Computed values

Task: estimate the r²SCAN+rVV10 result for Si-O-N glass (N/(N+O) = 0.82) (remark: a learned potential made the glass).
Answer: density 2.994 g cm⁻³, Young's modulus (Y) 235 GPa, avg. CN of cations 4.02, mean bond length 1.726 angstrom and energy of formation from the elements -1.34 eV/atom

Q: What does r²SCAN+rVV10 give for In0.3Sn0.26Mg0.24W0.2Ox glass (remark: a learned potential made the glass)?
A: The density is 6.213 g cm⁻³, the Young's modulus (Y) is 98.1 GPa, the avg. CN of cations is 5.37, the mean bond length is 2.038 angstrom and the energy of formation from the elements is -2.11 eV/atom.

Task: estimate the r²SCAN with HSE06's shift result for Zr-Al-Hf-La-O-N glass (cation ratio Zr:Al:Hf:La = 64:17:14:5, N/(N+O) = 0.38) (remark: a learned potential made the glass).
Answer: computed optical band gap Eg from the Tauc plot 3.39 eV and real part of the refractive index at 633 nm 2.363

Q: What does a learned potential give for Si–As–Sb–Se glass (16 at.% Si, 30 at.% As, 11 at.% Sb and 43 at.% Se)?
A: The density is 4.057 g cm⁻³, the number of atoms per unit volume is 32.87 atoms/nm³ and the ⟨r⟩ is 2.762.

Task: estimate the r²SCAN result for Ge–Te–Se glass (44 at.% Ge, 12 at.% Te and 44 at.% Se) (remark: a learned potential made the glass).
Answer: static k value 17.9

Task: estimate the r²SCAN+rVV10 result for As–Sb–Se–S glass (30 at.% As, 20 at.% Sb, 24 at.% Se and 26 at.% S) (remark: a learned potential made the glass).
Answer: density 4.325 g cm⁻³, Young's modulus (Y) 17.9 GPa, ⟨CN⟩ 2.54, mean bond length 2.483 angstrom and energy of formation from the elements -0.0815 eV/atom

Task: estimate the r²SCAN result for Zn0.65Mg0.21Ga0.07W0.07Ox glass (remark: a learned potential made the glass).
Answer: static k value 12.9

Task: estimate the r²SCAN with HSE06's shift result for Si-Al-B-O-N glass (cation ratio Si:Al:B = 75:19:6, N/(N+O) = 0.12) (remark: a learned potential made the glass).
Answer: computed optical band gap Eg from the Tauc plot 5.89 eV and real part of the refractive index at 633 nm 1.552

Task: estimate the r²SCAN result for La0.53Zr0.4Ge0.07Ox glass (remark: a learned potential made the glass).
Answer: static k value 24.1

Task: estimate the r²SCAN+rVV10 result for In–As–Se glass (19 at.% In, 27 at.% As and 54 at.% Se) (remark: a learned potential made the glass).
Answer: density 4.987 g cm⁻³, Young's modulus (Y) 24.7 GPa, ⟨CN⟩ 3.09, mean bond length 2.581 angstrom and energy of formation from the elements -0.275 eV/atom

Task: estimate the r²SCAN result for non-crystalline Ni–Si (82 at.% Ni and 18 at.% Si) (remark: a learned potential made the glass).
Answer: density 8.216 g cm⁻³, ⟨CN⟩ 12.2, mean bond length 2.463 angstrom and energy of formation from the elements -0.188 eV/atom

Q: What does r²SCAN give for zinc tin oxide glass (Zn0.54Sn0.46O1.46) (remark: a learned potential made the glass)?
A: The static k value is 14.3.